Simulation summary

With r²SCAN-D4/SMD//B3LYP-D4 with no outer waters, we obtain for the aqueous conversion of [Sn(NH2OH)(H2O)5]²⁺ (distorted pentagonal pyramidal, singlet, ligand bound by 1 O on N, protonated at amine N) to [Sn(NH2OH)(H2O)4]²⁺ (square pyramidal, singlet, ligand bound by 1 O on N, protonated at amine N) (balanced by liquid water; ligand, in any protonation state: hydroxylamine) (remark: not checked against measurements) a standard Gibbs energy difference (products − reactants) at 25 °C of -4.6 kJ mol⁻¹. Calculations on the aqueous conversion of [Bi(NH3)3(H2O)3]³⁺ (octahedral, singlet) to [Bi(NH3)3(H2O)5]³⁺ (dodecahedral, singlet) (reaction balanced with liquid water) with ωB97M-V/SMD//B3LYP-D4 with 12 explicit outer waters and a learned potential's vibrations (remark: not checked against measurements; unsure by about 10 kJ/mol) yield a standard Gibbs energy difference (products − reactants) at 25 °C of 6.0 kJ mol⁻¹. Calculations on the aqueous conversion of [Pd(C6H4N3)(H2O)3]⁺ (square planar, singlet, ligand bound by 1 ring N) to [Pd(C6H5N3)(OH)(H2O)2]⁺ (square planar, singlet, ligand bound by 1 ring N, protonated at ring N) (balanced by liquid water; ligand, in any protonation state: benzotriazole) with ωB97M-V/SMD//B3LYP-D4 with 12 explicit outer waters and a learned potential's vibrations (remark: not checked against measurements; unsure by about 10 kJ/mol) yield a standard Gibbs energy difference (products − reactants) at 25 °C of 0.0 kJ mol⁻¹. Calculations on the aqueous conversion of [Ba(OH)2(H2O)5] (distorted capped trigonal prismatic, singlet) to [Ba(OH)2(H2O)3] (trigonal bipyramidal, singlet) (reaction balanced with liquid water) with r²SCAN-D4/SMD//B3LYP-D4 with no outer waters (remark: not checked against measurements) yield a standard Gibbs energy difference (products − reactants) at 25 °C of 18.8 kJ mol⁻¹.